Compound; Space group; Functional; Remark; E_form [eV atom⁻¹]
La₂Al₂Pb₃Ge; #156; LDA; -; -0.31
ZrTiWSi2; Cmmm; PET-OMAD-S (machine-learned potential); -; -0.75
Zr₃Fe₂Cu; #123; PET-OMat-S (machine-learned potential); -; -0.19
Hf₂Zr₄GaSb₂; #38; HSE06; -; -0.75
Rb₄Au₂O; #12; PBEsol; -; -0.49
Mo5Ag; C2/m; r²SCAN+SOC; -; 0.31
Ca₂BiSb; #160; PBEsol; -; -0.79
K₂HgGeSe₄; #121; HSE06; -; -0.80
Na₆AsBi; #187; HSE06; -; -0.45
Cs₂AcYTe₄; #44; PBEsol; -; -1.42
SrPbCuO₂F₂; #63; LDA; doubtful: it includes the strain energy of another functional's geometry; -2.27
YPdBi₂; #129; vdW-DF3-opt2; doubtful: it includes the strain energy of another functional's geometry; -0.66
SnSi₆C; #8; PET-OMat-S (machine-learned potential); -; 0.21
Ni₃Pd₃C₂; #5; LDA; doubtful: it includes the strain energy of another functional's geometry; 0.14
Ga₄AlPSb₄; #160; r2SCAN; -; -0.25
Ag₈In₃; #12; PET-MAD-S 1.6 (machine-learned potential); -; -0.04
Au₃Sn₄; #12; PBEsol; -; -0.19
Hf₂ZrTiN₂; #38; r2SCAN; -; -1.36
Li₈Rh₄AlGa₃; #215; SCAN+rVV10; doubtful: the cell isn't fully relaxed; -0.56
In3Ga4PAs6; Cm; r2SCAN; -; -0.41
ScRhCoIn; #216; PBEsol; -; -0.53
Ti₃MnCr₄; #229; LDA; doubtful: it includes the strain energy of another functional's geometry; 0.04
Cs₂Ca₂H₂ClF₃; #69; HSE06; -; -2.31
La₂Ru₂Ga; #15; TM; -; -0.35